Computed values

| Formula | Case | Theory | Remark | Gibbs free energy increase at 25 °C between the two points that define the ωB97M-V barrier [kJ mol⁻¹] |
|---|---|---|---|---|
| Si–N bond cleavage by F⁻ in the silicon nitride cluster model Si(OH)3-NHSiH3 in aqueous solution | 2 extra explicit H2O, [etchant] = 1 M, associative pathway | B3LYP-D4/C-PCM | this method missed its lab check; ωB97M-V's Si-N barriers are far below those from measured etch rates | 71.1 |
| aqueous cleavage of the Si-N bond of Si(SiH3)3-NHSiH3 (a cluster model of silicon-rich nitride) by water (helped by H3PO4) | explicit solvation by 3 extra waters, 1 molar etchant, direct channel, not via an adduct | B3LYP-D4/C-PCM | this method missed its lab check; ωB97M-V's Si-N barriers are far below those from measured etch rates | 53.9 |
| the aqueous oxidation of the Si-Si bond of SiH2F-SiH3 (a cluster model of silicon) by H2O2 with NH3 | 3 further explicit waters, etchant at 1 mol/L, its parts already together, multistep oxidation | B3LYP-D4/C-PCM | this method missed its lab check | 24.2 |
| Ga–O cleavage reaction Ga(OH)2(H2O)–OSi(OH)3 + H2O2 in water (gallium silicate cluster model, O–O bond unbroken) | with 3 extra explicit water molecules and 1 M etchant, route where the new group first attaches to the metal | B3LYP-D4/C-PCM | this method missed its lab check; the metal has fewer neighbors than in many solids, so may react far more easily than its film; the metal may hold too few waters; ωB97M-V's barriers on metals are below measured ones; forms with a further bridge, which can be much lower, were left out | 56.2 |